Simulation summary

When KCu2S3 (space group Cmcm) is calculated with r2SCAN+rVV10 (remark: the crystal is unstable), the S release energy relative to solid S is -0.15 eV per S atom.
We ran r²SCAN on a (21-30)-oriented Nb3Te4 surface (space group P63/m) and found that its E_surf is 0.6 J/m^2.
When a (130)-oriented CsYMnSe3 surface (space group Cmcm) is calculated with r²SCAN, the E_surf is 0.4 J/m^2.
We ran r2SCAN+rVV10 on BaSn2Cl6 (space group C2/m) and found that its density ρ is 3.63 g/cm³, its E_hull (compound itself excluded from the hull) is 49 meV/atom and its cohesive energy is 3.67 eV/atom.
We ran r²SCAN on Sr3CaSi4O12 (space group C2) and found that its mean atomic volume is 14 Å³ per atom.
When B1 calcium polonide is calculated with the Wannier-Mott model (on r2SCAN's masses and permittivity) (remark: by the Wannier-Mott model), the E_b (lowest singlet exciton, G0W0 QP levels) is 0.0264 eV.
When ZnBe3Se4 (space group P-43m) is calculated with r²SCAN, the formation energy per atom is -0.9 eV/atom.
We ran evGW0 on Si2H2S3 (space group P-421c) and found that its calculated E_g is 5.5 eV.
When the (10-11) surface of NaInSe2 (space group R-3m) is calculated with r2SCAN+rVV10, the E_surf is 0.5 J/m^2.
When LiNi2Rh (space group Cmmm) is calculated with r²SCAN, the magnetization M is 0.3 μB per atom.
When a (103)-oriented MgHgSn2P4 surface (space group I-4) is calculated with r²SCAN (remark: may be polar), the E_surf is 0.7 J/m^2.
When Rb4As2S5 (space group Cm) is calculated with r2SCANh, the calculated direct gap E_g^dir is 3.14 eV, the calculated band gap in the presence of spin-orbit coupling is 2.99 eV, the density ρ is 2.91 g/cm³ and the E_hull (compound itself excluded from the hull) is 27 meV/atom.